Computed values

Task: estimate the MS2 result for Ba4SnP in P4/mmm.
Answer: density of states within about 0.2 eV of the Fermi level 0.621 states/eV per atom

Q: What does LDA give for CSi₃ in #186?
A: The density of states within about 0.2 eV of the Fermi level is 0.185 states/eV per atom.